Calculated properties

non-crystalline In-Ga oxide of metal composition In:Ga = 1:5, O atom (bonded to 3 Ga; to 4 Ga without the defect; 3.06 Å from the defect) at an O vacancy (charge 0; the missing O was bonded to 1 In and 2 Ga; nearest metals Ga at 1.6 Å, Ga at 2.1 Å, In at 2.2 Å, Ga at 3.0 Å and Ga at 3.3 Å) by r²SCAN (remark: not checked against measurements; a learned potential made the glass; with the core hole its sign may differ) → initial-state O 1s core-level binding energy shift relative to the O average in the defect-free film 0.16 eV, ΔE$_B$(O 1s, initial state) with respect to the same site in the defect-free cell -0.27 eV
amorphous SiO2 with 4.1 F per nm², etch step (*O)3SiF + CF4(g) → (*O)2SiF2 + *OCF3 (CF4 breaking the Si-O back bond), at the Si that starts bonded to F at 1.56, O at 1.61, O at 1.62 and O at 1.64 Å, whose 1.64 Å bond breaks, 1.45 nm² cell by r2SCAN+rVV10 (remark: one patch of a glass that a learned potential made; one site of one small amorphous model; the surface is metastable, as it has a lower form) → new Si-F bond length in the product 1.57 Å, new O-C bond length in the product 1.34 Å
In-Ga-Zn oxide (amorphous, 3:1:2 metal atomic ratio), In atom (bonded to 7 O; 2.46 Å from the defect) at an O vacancy holding two H (charge +2; as one H on metal and a hydroxyl; the missing O was bonded to 1 In and 2 Zn; nearest metals Zn at 1.9 Å, Zn at 2.0 Å, In at 2.1 Å, In at 3.3 Å and Ga at 3.4 Å) by HSE06 on r2SCAN geometries (remark: such values missed their lab check, which had only other elements; a learned potential made the glass) → indium-115 quadrupolar coupling C_Q -101 MHz
gaseous Ru(PF3)5, name: pentakis(trifluorophosphine)ruthenium by binary-encounter-Bethe (BEB) theory on Hartree-Fock orbitals with an ωB97M-V threshold (remark: not checked against measurements) → electron-impact TICS at 70 eV 25.8 Å², electron-impact TICS at 100 eV 27.9 Å², electron-impact TICS at 200 eV 25.7 Å², electron-impact TICS at 500 eV 17.0 Å², electron-impact TICS at 1000 eV 10.9 Å²
surface reaction SiHSi_ads → SiH_ads + Si_ads on single-crystal Rh(100) by optB88-vdW//rev-vdW-DF2 (remark: the same calculation in rev-vdW-DF2 missed its lab check; an adsorbate has partly split) → barrier height from the adsorbed reactant to the transition state 0.95 eV
the gas-phase dissociative electron attachment e⁻ + SnH2(NMe2)2 → SnH2(NMe2)⁻ + NMe2 by CCSD(T)//ωB97X-D3(BJ) (remark: not checked against measurements) → 0 K thermochemical threshold energy 0.67 eV
O$_3$ on H-precovered Co(0001) at one monolayer, H in fcc hollows, coverage 1.19 per nm², intact by r2SCAN+rVV10 (remark: at best metastable, as a reacted form is lower in r2SCAN+rVV10) → sum of the net atomic Bader charges over the adsorbate -0.80 e, Δφ upon adsorption 0.45 eV, absolute Hirshfeld spin moment of the adsorbate 0.55 Bohr magnetons
InGaZnO$_4$ with an amorphous structure, reaction In-O + H2S → In-SH + H-O of one molecule with one In-O bond, at one 2.12 Å bond picked as typical, with the attacked In bonded to 5 O, and the leaving O to 4 In at angles of 90°, 99° and 117° to the bond by r2SCAN+rVV10 (remark: barely checked against measurements; a learned potential made the glass; other bonds change too; probably about 0.2 eV too low, to judge by coupled cluster on molecules; the search is unsure in glasses with a metal; the attacked bond doesn't fully break) → TS energy (relative to the isolated molecule and bare glass) 3.83 eV
amorphous In-Ga oxide (In:Ga = 2:1), O atom (bonded to 2 In and 1 Ga; to 3 In and 1 Ga without the defect; 2.71 Å from the defect) at an O vacancy holding one H (charge +1; as H on metal; the missing O was bonded to 2 In and 1 Ga; nearest metals In at 1.9 Å, Ga at 2.0 Å, In at 2.5 Å, In at 3.4 Å and In at 3.4 Å) by LAK on r2SCAN geometries (remark: such values missed their lab check; a learned potential made the glass) → ¹⁷O quadrupole coupling constant (C_Q) 4.91 MHz
fluorinated m-HfO$_2$(-111) slab with F coverage of 18.3 nm⁻², one impact of a neutral 25 eV Xe atom, incident along the normal, on a line that passes 1.14 Å from F 1.0 Å above the top and 1.30 Å from Hf 0.5 Å below the top, slab at 0 K, depths below the host's highest atom, negative above it by r2SCAN molecular dynamics (remark: one trajectory, not a mean) → projectile d$_{NN}$ (t = 1.3 fs) 3.63 Å, projectile d$_{NN}$ (t = 11.6 fs) 3.04 Å, projectile d$_{NN}$ (t = 22.3 fs) 2.48 Å, projectile d$_{NN}$ (t = 33.1 fs) 2.13 Å, projectile d$_{NN}$ (t = 47.1 fs) 2.27 Å, projectile d$_{NN}$ (t = 63.2 fs) 2.20 Å
Si0.5Ge0.5(100)-(2×1), with one Cl on each dimer atom, etch step (*Si)GeCl3 + *Si-Cl → *Si-*Si + GeCl4(g), where the two that stay were already bonded before the step (GeCl4 leaving, with a neighbour's Cl; once the site has reacted with 2 HCl), at the Ge that starts bonded to Cl at 2.15, Cl at 2.16, Cl at 2.16 and Si at 2.45 Å, whose 2.45 Å bond breaks, 1.22 nm² cell by HSE06-D3(BJ)//r2SCAN+rVV10 (remark: r2SCAN+rVV10 missed its lab check on barriers; a higher saddle may lie on the way; includes the strain of a crowded layer; its electronic state is in doubt; may include the relief of strain in an etched pit; one random arrangement of the alloy; the saddle covers only part of the step) → backward barrier from the surface-bound products 0.36 eV
hydroxylated α-Al2O3(0001), with 15.3 bridging OH per nm², reaction O-SiH(NMe2)2* + H2O → O-SiH(NMe2)(OH)* + HNMe2 (co-reactant's ligand exchange; following O-H* + SiH(NMe2)3 → O-SiH(NMe2)2* + HNMe2; the grafted Si is bonded to one O of the surface), 1.37 nm² cell by r2SCAN+rVV10 (remark: this method missed its lab check on barriers; a higher saddle may lie on the way) → activation energy from the adsorbed state 1.93 eV, E(TS) − E(separated reactants) 1.22 eV, backward activation energy from the adsorbed product complex 2.60 eV